- bixbyite In2O3 [Ia-3], vacancy–N defect pair (Va_In–N_O), charge 0, spin 1, on the In site with 6 O at a mean 2.19 Å, about C1 symmetry, nucleus: In with 5 O at 2.13 to 2.17 Å and 1 N at 2.50 Å, 2.5 Å from the atom with the most spin: PBEsol on HSE06 geometries quadrupole coupling eQVzz/h of ¹¹⁵In 183 MHz, net spin on the atom (in its Voronoi cell) 0.038 electrons